{"compound": "ScPd2Cu", "space_group": "#123", "method": "DFT-PBEsol", "elastic constant C13 [GPa]": 123.8, "elastic constant C33 [GPa]": 225.1, "elastic constant C44 [GPa]": 67.52, "Drude plasma energy (mean over directions) [eV]": 2.594, "Drude plasma energy (in the basal plane) [eV]": 2.582, "Drude plasma energy (along c) [eV]": 2.619}
{"compound": "FrLuO2", "space_group": "#194", "method": "DFT-r2SCAN", "density [g/cm³]": 9.674, "mean distance to the nearest neighbour [Å]": 2.505, "lattice constant a [Å]": 3.509, "lattice constant c [Å]": 13.84, "mean distance from the Lu site to its 6 nearest neighbours [Å]": 2.299}
{"compound": "Ir2RhAl3", "space_group": "#65", "system": "-1% (001) biaxial strain", "method": "DFT-PBEsol", "remark": "without LO-TO splitting", "top optical phonon [cm⁻¹]": 368}
{"compound": "Rh5Pt", "space_group": "#123", "method": "rSCAN", "energy of formation [eV per atom]": -0.01}
{"compound": "fluorite-type cobalt disilicide", "space_group": "#225", "system": "+2% biaxial (111) strain at constant perpendicular cell length", "method": "DFT-r2SCAN", "theoretical band gap [eV]": 0.00}
{"compound": "ordered Zr2Fe2Al0.5Ga0.5", "space_group": "#12", "method": "DFT-HSE06", "density of states within about 0.4 eV of the Fermi level [states/eV per atom]": 0.405, "highest zone-centre vibration of the computed cell [cm⁻¹]": 349.2}
{"compound": "K3RbGe2As4", "space_group": "Cm", "system": "+2% uniaxial strain along [100], other dimensions held", "method": "DFT-PBEsol", "remark": "doubtful", "mean electronic relative permittivity": 7.156, "long-wavelength refractive index (mean over directions)": 2.675}
{"compound": "VRu2Si", "space_group": "#123", "method": "WC", "density of states within about 0.2 eV of the Fermi level [states/eV per atom]": 0.699, "mean Fermi velocity [10⁵ m/s]": 3.623}
{"compound": "NbAgCu4", "space_group": "#216", "method": "DFT-HSE06", "volume [Å³ per atom]": 13.6}
{"compound": "Cs2N3I", "space_group": "#127", "method": "DFT-PBEsol", "energy of formation [eV per atom]": -0.73}
{"compound": "ordered Ba0.5Ca0.5Mo2O4", "space_group": "#38", "method": "PET-OMat-S (machine-learned potential)", "remark": "doubtful: it relaxed to a cell whose proportions differ from the given one's by over 8%", "lowest optical phonon at the zone centre (negative if imaginary) [cm⁻¹]": 68.89}
{"compound": "MgGa2Se4", "space_group": "P-42m", "method": "PET-OMAD-S (machine-learned potential)", "elastic constant C44 [GPa]": 22.12, "Poisson's ratio (Hill average)": 0.289, "longitudinal speed of sound in a polycrystal [km/s]": 3.797, "transverse speed of sound in a polycrystal [km/s]": 2.070, "elastic Debye temperature [K]": 235.6}
{"compound": "Ta4ZrRh", "space_group": "#123", "method": "DFT-PBEsol", "resistivity at 300 K [μΩ cm]": 34.0}
{"compound": "PbHg4S4Se", "space_group": "R3m", "system": "on the lattice of CdHg4S4Se", "method": "DFT-r2SCAN", "lowest optical phonon at the zone centre (negative if imaginary) [cm⁻¹]": -25.83}
{"compound": "RbCd4P2As", "space_group": "#166", "method": "MACE-MPA-0 (machine-learned potential)", "elastic constant C44 [GPa]": 14.16, "Poisson's ratio (Hill average)": 0.306, "longitudinal speed of sound in a polycrystal [km/s]": 3.353, "transverse speed of sound in a polycrystal [km/s]": 1.773, "elastic Debye temperature [K]": 197.4}
{"compound": "ε-iron monosilicide", "space_group": "#198", "system": "+3% (001) biaxial strain", "expt.": "unstrained FeSi (cubic, P213): density = 6.1 g/cm³ (298 K)", "method": "DFT-r2SCAN", "density [g/cm³]": 6.260, "mean distance to the nearest neighbour [Å]": 2.274, "shortest distance from Fe to its first shell of neighbours [Å]": 2.274, "longest distance from Fe to its first shell of neighbours [Å]": 2.761, "strain normal to the (001) plane [%]": -1.766}
{"compound": "La2PtAl3", "space_group": "#166", "method": "DFT-PBEsol", "resistivity times mean free path, ρλ (in the basal plane) [10⁻¹⁶ Ω m²]": 17.84, "resistivity times mean free path, ρλ (along c) [10⁻¹⁶ Ω m²]": 13.64, "Poisson's ratio (Hill average)": 0.293, "longitudinal speed of sound in a polycrystal [km/s]": 4.463, "transverse speed of sound in a polycrystal [km/s]": 2.414, "elastic Debye temperature [K]": 292.7}
{"compound": "Sr2RhZn", "space_group": "#38", "method": "SCAN", "density of states within about 0.2 eV of the Fermi level [states/eV per atom]": 0.475, "mean Fermi velocity [10⁵ m/s]": 4.504}
{"compound": "CaCrMnP2", "space_group": "#119", "system": "+3% biaxial (100) strain at constant perpendicular cell length", "method": "PBEsol+DMFT", "largest lasting moment of a d shell in the paramagnet [μB]": 1.690, "largest instantaneous moment of a d shell [μB]": 2.453}
{"compound": "RuIrCu", "space_group": "#129", "method": "DFT-PBEsol", "elastic constant C33 [GPa]": 334.2, "elastic constant C44 [GPa]": 172.0, "Drude plasma energy (mean over directions) [eV]": 6.208, "Drude plasma energy (in the basal plane) [eV]": 6.802, "Drude plasma energy (along c) [eV]": 4.805, "resistivity times mean free path, ρλ (mean over directions) [10⁻¹⁶ Ω m²]": 6.955}
{"compound": "PdSe2F", "space_group": "C2221", "system": "+3% uniaxial strain along [100]", "method": "DFT-r2SCAN", "theoretical band gap [eV]": 0.00}
{"compound": "ordered In0.5Al0.25Ga0.25As0.5Sb0.5", "space_group": "#6", "system": "using the In2AlGaP2Sb2 cell parameters", "method": "DFT-PBEsol", "remark": "without LO-TO splitting", "top optical phonon [cm⁻¹]": 348}
{"compound": "RbAgF2", "space_group": "#166", "method": "DFT-PBEsol", "static permittivity": 3.9}
{"compound": "Ir2PdGa3", "space_group": "P4/mmm", "system": "+3% shear strain between [100] and [001]", "method": "v2-sregTM", "density of states within about 0.2 eV of the Fermi level [states/eV per atom]": 0.236}
{"compound": "ordered Sr0.5Ca0.5AgCuSi2", "space_group": "#21", "method": "mBEEF", "energy of formation [eV per atom]": -0.27}
{"compound": "Hf2Al", "space_group": "#194", "method": "vdW-DF-cx", "theoretical band gap [eV]": 0.00}
{"compound": "Pb2Sb2O4BrCl", "space_group": "Amm2", "method": "MACE-MPA-0 (machine-learned potential)", "shear modulus (Hill average) [GPa]": 20.26, "Young's modulus (Hill average) [GPa]": 53.50, "highest zone-centre vibration of the computed cell [cm⁻¹]": 542.6, "energy of mixing from PbSbO2Br and PbSbO2Cl in the Cmcm structure [meV/atom]": 0.905, "Poisson's ratio (Hill average)": 0.320, "longitudinal speed of sound in a polycrystal [km/s]": 3.359}
{"compound": "Mg2B", "space_group": "#164", "method": "DFT-r2SCAN", "lattice constant a [Å]": 3.146, "lattice constant c [Å]": 11.07, "density [g/cm³]": 2.079, "mean distance to the nearest neighbour [Å]": 2.466}
{"compound": "ordered Fe2Sb0.25As0.5P0.25", "space_group": "#44", "method": "DFT-r2SCAN", "remark": "doubtful", "bulk modulus [GPa]": 111}
{"compound": "ordered SrMo2Si1.5Ge0.5C", "space_group": "#107", "method": "MACE-MPA-0 (machine-learned potential)", "volume [Å³ per atom]": 16.9}
{"compound": "Zr2TiPt", "space_group": "#123", "method": "DFT-PBEsol", "energy of formation [eV per atom]": -0.53}
{"compound": "HfNbN2", "space_group": "#187", "system": "3/3 SL", "method": "rVV10", "density of states within about 0.4 eV of the Fermi level [states/eV per atom]": 0.317}